bare NiSi(010), in the setting Pnma, whose b is the shortest axis, surface Ni atom (bonded to 6 Si, and to Si of the adsorbate; 1.3 Å below the adsorbate-free surface's top heavy atom) beside reacted SiH2 (split into SiH (on Ni and Si) and H (on Ni)), coverage 0.89 per nm² by RPBE ΔSCF on r2SCAN+rVV10 geometries (remark: its lab check passed, but had no case like this; the thin slab distorts; the surface is metastable, as it has a lower form; other products may be lower) => core-level Ni 2p3/2 binding-energy shift (relative to the substrate's own line) -0.32 eV